First-principles data

gas-phase dissociative ionization e⁻ + Hf(SMe)4 → Hf(SMe)3⁺ (rearranged) + SMe + 2 e⁻; PBE0-D3(BJ)//ωB97X-D3(BJ) (remark: not checked against measurements); Eth (thermochemical, 0 K) 10.13 eV
the gas-phase dissociative ionization e⁻ + GeF2(OH)2 → GeF(OH)2⁺ + F + 2 e⁻; PBE0-D3(BJ)//ωB97X-D3(BJ) (remark: not checked against measurements); Eth (thermochemical, 0 K) 13.67 eV
gas-phase dissociative ionization e⁻ + CHCl=CHCl → CHCl⁺ + CHCl + 2 e⁻, parent molecule: (Z)-1,2-dichloroethylene; CCSD(T)//ωB97X-D3(BJ) (remark: a ground state's spin is unsure; spin-contaminated); Eth (thermochemical, 0 K) 15.71 eV
gas-phase dissociative ionization e⁻ + P(tBu) → P + tBu⁺ + 2 e⁻; ωB97M-V//ωB97X-D3(BJ) (remark: not checked against measurements); Eth (thermochemical, 0 K) 9.05 eV
gas-phase ion-pair formation e⁻ + Ir(MeCp)(CO)2 → Ir(CO)2⁻ + MeCp⁺ + e⁻; r2SCAN-D4//ωB97X-D3(BJ) (remark: not checked against measurements; a ground state's spin is unsure); Eth (thermochemical, 0 K) 9.62 eV
the gas-phase ion-pair formation e⁻ + GeMe3(acac) → GeMe3⁺ + acac⁻ + e⁻, acac: acetylacetonato; ωB97M-V//ωB97X-D3(BJ) (remark: not checked against measurements); Eth (thermochemical, 0 K) 6.88 eV
the gas-phase dissociative electron attachment e⁻ + Li(dmae) → Li + dmae⁻, dmae: 2-dimethylaminoethoxo; B2GP-PLYP-D3(BJ)//ωB97X-D3(BJ) (remark: not checked against measurements); Eth (thermochemical, 0 K) 2.51 eV
the gas-phase dissociative electron attachment e⁻ + CuCl(CO) → Cu(CO) + Cl⁻; CCSD(T)//ωB97X-D3(BJ) (remark: not checked against measurements); Eth (thermochemical, 0 K) 1.68 eV
gas-phase dissociative electron attachment e⁻ + SiF4(PMe3) → SiF3(PMe3) + F⁻; ωB97M-V//ωB97X-D3(BJ) (remark: not checked against measurements); Eth (thermochemical, 0 K) 3.27 eV
reaction GeHF2Cl(g) + e⁻ → GeHF2⁺(g) + Cl(g) + 2e⁻; ωB97M-V//ωB97X-D3(BJ) (remark: not checked against measurements); Eth (thermochemical, 0 K) 13.05 eV
gas-phase dissociative electron attachment e⁻ + AcOnBu → CH3C(O)OCH2⁻ + nPr, parent molecule: butyl acetate; B2GP-PLYP-D3(BJ)//ωB97X-D3(BJ) (remark: not checked against measurements); Eth (thermochemical, 0 K) 3.22 eV
Ga–I bond cleavage on electron attachment to gas-phase GaI giving I⁻ and neutral Ga; ωB97M-V//ωB97X-D3(BJ) (remark: not checked against measurements); Eth (thermochemical, 0 K) 0.42 eV